Simulation summary

When Sr₂Pt₄ZnSb₃ in P4̄m2 is calculated with DFT-r2SCAN, the Pt–Sb nearest-neighbor distance is 2.62 angstrom, the Pt–Zn nearest-neighbor distance is 2.62 angstrom and the Sr–Pt nearest-neighbor distance is 3.49 angstrom.
When TiNiIrGa in I-4m2 is calculated with DFT-r2SCAN, the Ni–Ga nearest-neighbor distance is 2.63 angstrom, the Ti–Ir nearest-neighbor distance is 2.63 angstrom and the Ti–Ni nearest-neighbor distance is 2.63 angstrom.
We ran DFT-r2SCAN on Mg₂Pd₄Ag₃ in C2/m and found that its Mg–Pd nearest-neighbor distance is 2.75 angstrom, its distance between nearest silver atoms is 2.76 angstrom and its Pd–Ag nearest-neighbor distance is 2.80 angstrom.
When LaMg₂Al₂ in I4/mmm is calculated with DFT-r2SCAN, the distance between nearest aluminum atoms is 2.53 angstrom, the Mg–Al nearest-neighbor distance is 2.84 angstrom and the La–Al nearest-neighbor distance is 3.42 angstrom.